BiMgZnInO6 in R3, no. 146; an estimate of the branch point (r²SCAN); charge neutrality level above the VBM: 2.74 eV
TiO2(112) (I41/amd)/GaP(100) interface; r²SCAN+rVV10; shortest nearest-neighbor distance across the interface: 1.94 angstrom; interface dipole potential: -0.519 eV
TiN(100)/ZrN(100) interface; r²SCAN+rVV10; work of separation: 1.24 J/m2; shortest nearest-neighbor distance across the interface: 2.17 angstrom; contact potential difference: 0.654 eV
CaO(100)/NaH(100) interface; r²SCAN+rVV10; work of separation: 1.03 J/m2; shortest nearest-neighbor distance across the interface: 2.39 angstrom; interface dipole potential: -0.279 eV
Pm-3m HfRu(111) on Fd-3m C(111); r²SCAN+rVV10 with HSE06 band edges (remark: this method failed a lab check: a barrier's change between two metals on one substrate); n-type Schottky barrier: 4.07 eV; p-type Schottky barrier: 1.24 eV
Sn(100) on SrSnO3(001) (orthorhombic perovskite structure); r²SCAN+rVV10 (remark: this method failed a lab check: a work of adhesion's change between two substrates); work of separation: 1.08 J/m2; min(W_sep, 2γ_metal): 1.08 J/m2; Young contact angle θ_Y: 34.9 deg
MgI2(0001)/cubic GeTe(100) interface, coincidence cell 2; r²SCAN+rVV10; work of separation: 0.241 J/m2; shortest nearest-neighbor distance across the interface: 3.74 angstrom; interface dipole potential: -0.208 eV
Ti2Ir5Ga in P4/mmm, no. 123, partner: Cu(001), face: (0 0 1); a learned potential, on a structure that it relaxed and DFT didn't; W_ad on Cu(001) (MLIP energies and geometry, not DFT-relaxed): 3.91 J/m2; MLIP wetting ratio with Cu(001) (MLIP-relaxed structure, no DFT relaxation): 1.03
ZnTe(110)/LaYO3(100) interface, coincidence cell 2; r²SCAN+rVV10; work of separation: 1.16 J/m2; shortest nearest-neighbor distance across the interface: 1.92 angstrom; interface dipole potential: 1.16 eV
Fe11Co7Al2 in P4/mmm, no. 123; DFT-r2SCAN (remark: the magnetic order is undecided); maximum local magnetic moment: 3.02 Bohr magnetons; magnetization: 2.05 T; magnitude of the spin polarization at the Fermi level: 17 %; energy of the lowest non-ferromagnetic order relative to the ferromagnetic state: 4 meV per magnetic atom
P63mc GaN(11-20) on Pna21 ZnGeN2(010), fit 2; r²SCAN+rVV10; work of separation: 4.18 J/m2; shortest nearest-neighbor distance across the interface: 1.89 angstrom; interface dipole potential: -0.193 eV
I4/mmm RbAgO(110) on P63/mmc BN(0001); r²SCAN+rVV10 with HSE06 band edges; valence band offset ΔE_v (positive if lower in the substrate): 2.45 eV; conduction band offset ΔE_c (positive if lower in the substrate): -0.187 eV
ordered Hf0.875Zr0.125O2 (100) in I-4m2, no. 119; DFT-r2SCAN; surface energy: 1.6 J/m2
CaF2(111) deposited on KLuS2(0001); r²SCAN+rVV10 with HSE06 band edges; valence band offset ΔE_v (positive if lower in the substrate): -6.75 eV; conduction band offset ΔE_c (positive if lower in the substrate): -0.542 eV
I4/mcm Nb5Si3(110) on Fm-3m GeTe(110); r²SCAN+rVV10 (remark: this method failed a lab check: work of separation); work of separation: 2.81 J/m2
LiCl(100) deposited on AuBr(001); r²SCAN+rVV10 with HSE06 band edges; valence band offset ΔE_v (positive if lower in the substrate): -2.02 eV; conduction band offset ΔE_c (positive if lower in the substrate): 3.37 eV
Amm2 KNbO3(010) on Pm-3m BaSnO3(110), fit 2; r²SCAN+rVV10; work of separation: 2.84 J/m2; shortest nearest-neighbor distance across the interface: 2.02 angstrom; interface dipole potential: 0.114 eV
Mo(110) bonded to BeO(10−10) (wurtzite structure); r²SCAN+rVV10 (remark: this method failed a lab check: a work of adhesion's change between two substrates); work of separation: 1.13 J/m2; min(W_sep, 2γ_metal): 1.13 J/m2; Young contact angle θ_Y: 132 deg
TmTl(100)/LiCl(100) contact, coincidence cell 2; r²SCAN+rVV10 with HSE06 band edges (remark: this method failed a lab check: a barrier's change between two metals on one substrate; 4f levels left out); n-type Schottky barrier: 2.32 eV; p-type Schottky barrier: 5.57 eV
Y5Si3(0001)/Sr(0001) interface; r²SCAN+rVV10; work of separation: 1.30 J/m2; shortest nearest-neighbor distance across the interface: 3.16 angstrom; contact potential difference: 0.948 eV
ScPt(110)/InOF(011) interface; r²SCAN+rVV10 (remark: this method failed a lab check: work of separation); work of separation: 2.33 J/m2
Hf5Te4(110)/BP(110) contact; r²SCAN+rVV10 with HSE06 band edges (remark: this method failed a lab check: a barrier's change between two metals on one substrate); n-type Schottky barrier: 1.34 eV; p-type Schottky barrier: 0.605 eV
AuGa2 on GaP(001); DFT-r2SCAN; γ_int: 1.18 J/m2
1L-WSSe (S side down) contacted by Au(111); r²SCAN+rVV10 with HSE06 band edges (remark: this method failed a lab check: a barrier's change between two contacts, against spectra); n-type Schottky barrier: 0.602 eV; p-type Schottky barrier: 1.33 eV